compound	symmetry	system	method	remark	result
PbSi5C6	No. 156	-3.6% biaxial strain in the (0001) plane	GFN1-xTB (tight binding)	-	E_strained − E_unstrained 46.69 meV/atom; half-trace of the in-plane stress tensor (compression negative) -18.06 GPa
SiGe	No. 156	+1.5% biaxial strain in the (11-20) plane	MACE-MPA-0 (machine-learned potential)	-	E_strained − E_unstrained 4.822 meV/atom; half-trace of the in-plane stress tensor (compression negative) 2.311 GPa
Co3O4	Fd-3m	-1.5% biaxial strain in the (001) plane	PET-OMat-S (machine-learned potential)	-	E_strained − E_unstrained 2.945 meV/atom; half-trace of the in-plane stress tensor (compression negative) -3.403 GPa
Ni20B6Sn3	Fm-3m	-3% uniaxial strain along [111]	PBEsol	doubtful	E_strained − E_unstrained 7.447 meV/atom; axial stress under uniaxial loading (tensile positive) -7.950 GPa